Calculated properties

Within r²SCAN+rVV10, Cl4Pa (space group I41/amd) is found to have a ratio of bulk modulus to shear modulus of 1.90, a longitudinal wave speed c_L of 3.84 km/s, a transverse sound velocity of 2.13 km/s, a mean sound speed of 2.38 km/s, a Debye temperature θ_D of 238 K and a minimum lattice thermal conductivity κ_min of 0.51 W/m·K.
CsUSeS (space group R3m) was studied in HSE06, where its calculated minimum direct energy gap equals 0.56 eV.
C20H11NO2 (space group C2/c) was studied in HSE06, where its calculated minimum direct energy gap equals 2.75 eV and its calculated band gap with SOC equals 2.65 eV.
Within r²SCAN, CaInSrZn (space group F-43m) is found to have a g(E_F) of 0.58 per eV per atom.
Within r²SCAN+U, Ba3Fe2O9Pt (space group P-3m1) is found to have a shortest Fe–O bond length of 1.94 Å, a shortest Pt–O bond length of 1.97 Å and a shortest Ba–O bond length of 2.85 Å.
C2H5N4Cl (space group P21) was studied in r²SCAN+rVV10, where its C 2p electron count per atom (filled states) equals 2.8, its C 2p-band center vs. VBM (occupied states) equals -4.97 eV, its H 1s electron count per atom (filled states) equals 0.6, its H 1s-band center vs. VBM (occupied states) equals -6.83 eV, its N 2p electron count per atom (filled states) equals 3.3 and its N 2p-band center vs. VBM (occupied states) equals -5.26 eV.
CaKNaSn (space group F-43m) was studied in r²SCAN shifted to the HSE06 gap, where its absorption coefficient at 589 nm from direct transitions equals 43 per μm and its ideal solar cell efficiency for a 0.5 μm thick absorber with direct absorption only equals 21.7 %.
Within HSE06, HgP2Rb4S8 (space group P-1) is found to have a calculated bandgap of 3.19 eV.